DFT results

Calculations on triclinic dibromine trioxide (space group P1, #1) with r²SCAN+rVV10 yield an average volume per atom of 20.4 A^3/atom.

With r²SCANh, we obtain for Ti2O3F (space group Amm2) an average volume per atom of 10.9 A^3/atom.